Simulation summary

Formula	Space group	System	Method	Remark	Result
CuAl2 (copper dialuminide)	I4/mcm	substitutional Sb on the Al site (Sb_Al)	PBEsol on r²SCAN geometries	not checked against measurements	solution energy (against bulk Sb and bulk Al) 0.67 eV
MoSi2 (molybdenum disilicide)	I4/mmm	V_Mo–B complex, 4 Si and 3 Mo around B, counting Mo vacancy formation relative to pure Mo, B chemical potential set by its α-rhombohedral phase	r²SCAN	not checked against measurements; vacancy energies converge slowly with the cell's size in this crystal	solution energy (without zero-point energy) 5.42 eV
amorphous Si4O5N2 with one added La atom	-	+1 charge state, Fermi level at the middle of the gap, averaged over supercells using the most stable site in each	r²SCAN	not checked against measurements; a learned potential made the glass	solution energy (against bulk La) -2.86 eV; solution energy (against a free La atom) -6.79 eV
Ni2Si	Pnma	Fe on Si's site	RPBE on r²SCAN geometries	not checked against measurements	solution energy (against bulk Fe and bulk Si) 1.56 eV
amorphous TiSi2O6	-	one N2 molecule, at one cell's lowest site, centred 3.12 Å from the nearest atom of the undisturbed glass, closest contact N to Ti 2.60 Å	r²SCAN on r²SCAN+rVV10 geometries	not checked against measurements; a learned potential made the glass; bonds of the glass change	solution energy (from the free gas, negative if bound) -0.13 eV
NbB2 (niobium diboride)	P6/mmm	interstitial Na (Na_i)	optB86b-vdW on r²SCAN geometries	not checked against measurements; it pushes an atom of B off its site	solution energy (against bulk Na) 11.30 eV
extra rhodium atom in amorphous SiOₓ where x = 1.75	-	-1 charge state, Fermi level at the middle of the gap, averaged over supercells using the most stable site in each	PBEsol on r²SCAN geometries	not checked against measurements; the glass is a bond-switching model	solution energy (against bulk Rh) 2.64 eV; solution energy (against a free Rh atom) -4.04 eV
Nb4N3	I4/mmm	substitutional Cd on the N site (Cd_N), most stable of the symmetry-inequivalent sites	r²SCAN	not checked against measurements	solution energy (against bulk Cd and N2) 9.59 eV